Computed values

Formula, Symmetry, Case, Functional, Remark, Result
LaFeIrSi₂, No. 5, -, PBEsol, -, formation energy -0.88 eV per atom
Fe₃Co₃Ni₂, No. 71, -, PBEsol+DMFT, -, largest lasting moment of a d shell in the paramagnet 2.296 μB; largest instantaneous moment of a d shell 2.612 μB
Co2Cu2Ni, P-1, P-1 order with 50% unlike pairs, optPBE-vdW, -, density of states within about 0.4 eV of the Fermi level 1.096 states/eV per atom; spin polarisation near the Fermi level -60.87 %; largest spin moment on one atom 1.526 μB
NaLaHf₂O₆, No. 146, -, PBEsol+U, doubtful, hole mass (harmonic mean over directions) 3.531 m_e